Calculated properties

hybrid DFT (HSE06) run on ZnSnBi2 (I-42d), uniaxially strained by +0.75% along [001] finished: computed bandgap energy = 0.00 eV
r2SCAN+rVV10 run on Ti2Ag3 (C2/m) finished: E_form = 0.07 eV atom⁻¹
DFT (PBEsol) run on Pb2CdS3 (Immm) finished: K0 = 65 GPa
hybrid DFT (HSE06) run on CsBC (P63/mmc) (remark: doubtful: it includes the strain energy of another functional's geometry) finished: E_form = 0.85 eV atom⁻¹
HISS run on SrCaBi4O8 (Cm), (100)-plane biaxial strain: +1.2% finished: computed bandgap energy = 4.22 eV
SevenNet-0 (machine-learned potential) run on Lu3Bi2SbO6 (C2/m) finished: cell volume per atom = 17.8 Å³ per atom
MACE-MPA-0 (machine-learned potential) run on KCu3O2 (P-3m1) finished: E_form = -0.79 eV atom⁻¹
SCAN run on CsNa2As (Fm-3m) finished: E_form = -0.38 eV atom⁻¹
AM05 run on LaNiBi (F-43m), +3.6% shear strain between [001] and [110] finished: elastic strain energy = 2.822 meV atom⁻¹, σ_shear = 1.026 GPa
HSE06+D3 run on AsSeCl (P3m1), at 3 GPa finished: (V − V0)/V0 = -9.245 %
rVV10 run on Ca2CdIBr5 (Cm), uniaxially strained by +2.4% along [010] finished: lowest optical-branch frequency at the BZ center (negative for an imaginary mode) = 30.34 cm^-1
DFT (PBEsol) run on Cu3Al5 (Cmm2) finished: intrinsic resistivity at 300 K = 5.8 micro-ohm cm
r2SCAN+rVV10 run on MoWIrNi (Fmmm) finished: E_form = -0.11 eV atom⁻¹
DFT (PBEsol) run on La3MnSb (P4mm) finished: E_form = -0.44 eV atom⁻¹
DFT (r2SCAN) run on MoPtAl2 (P4/mmm), -3% (001) biaxial strain, out-of-plane dimension fixed finished: average nearest-neighbour interatomic distance = 2.628 Å, shortest Pt–neighbor distance in the first coordination shell = 2.628 Å, maximum first-shell bond length around platinum = 3.360 Å
DFT (r2SCAN) run on Sc2Ru2Al (Immm), -0.8% biaxial strain in the (001) plane finished: cell volume per atom = 17.4 Å³ per atom
DFT (LDA) run on YAlWO6 (P312) (remark: doubtful: it includes the strain energy of another functional's geometry) finished: E_form = -3.19 eV atom⁻¹
DFT (PBEsol) run on In3P2As (P-4m2) (remark: doubtful: the gap is so narrow that the bands may be inverted) finished: CBM effective mass = 0.02 m0
PET-MAD-S 1.6 (machine-learned potential) run on CdPb2SnTe4 (P2/m) (remark: without LO-TO splitting) finished: ω_max(Γ) = 111 cm^-1
DFT (r2SCAN) run on WRuCoNi (Pmmm), (001)-plane biaxial strain: +2% finished: cell volume per atom = 12.7 Å³ per atom
DFT (r2SCAN) run on CaPtPb2O6 (Cmmm), +1.5% uniaxial strain along [100] finished: elastic strain energy = 1.767 meV atom⁻¹, uniaxial normal stress (compression negative) = 2.608 GPa
PET-MAD-S 1.6 (machine-learned potential) run on TaWPd2 (P4mm) finished: E_form = -0.15 eV atom⁻¹
rVV10 run on HfZrS2Te2 (P3m1) (remark: without LO-TO splitting) finished: ω_max(Γ) = 280 cm^-1
hybrid DFT (HSE06) run on CdSbP (C2), uniaxially strained by +1% along [100] finished: maximum first-shell bond length around cadmium = 2.951 Å, average strain perpendicular to the loading direction = -0.318 %